Compound; Space group; System; Method; Result
FeTiCl5; C2/m; -; r²SCAN+U+rVV10; E_form -1.60 eV atom⁻¹
Ni4GaGe; Pmc21; -; DFT-r2SCAN; magnetic moment 0.00 μB per atom
FGaMn2Na2O4; R-3m; -; r²SCAN+U; theoretical smallest valence-to-conduction band separation at the same k-point 0.96 eV
Ba2OS3Sn; Ama2; -; r²SCAN+rVV10; E_form -1.96 eV atom⁻¹
CMoN4Ta4; Amm2; -; r²SCAN+rVV10; E_form -1.16 eV atom⁻¹
ClCs2IO4; P4/mmm; no spin; DFT-r2SCAN; V/N 20.5 Å³ per atom
Mg2Na2O6Te; C2221; -; DFT-r2SCAN; magnetic moment 0.00 μB per atom
KNaSO4; Cc; -; DFT-HSE06; magnetic moment 0.00 μB per atom
CoFe3LuY; R-3m; -; DFT-r2SCAN; "ρ_calc 8.51 g cm⁻³; energy above the convex hull of competing phases 24 meV/atom; energy of cohesion 4.63 eV atom⁻¹; total DOS at the Fermi energy 0.28 per eV per atom"
CrO4Tl2; P-3m1; -; DFT-PBE; magnetic moment 0.00 μB per atom
CsNaSe; P4/nmm; -; DFT-r2SCAN; "ρ_calc 3.86 g cm⁻³; energy above the convex hull of competing phases -46 meV/atom; energy of cohesion 2.75 eV atom⁻¹"
HfNiSi; Pnma; -; DFT-PBE; "ρ_calc 9.98 g cm⁻³; energy above the convex hull of competing phases -47 meV/atom; energy of cohesion 6.13 eV atom⁻¹; total DOS at the Fermi energy 0.15 per eV per atom"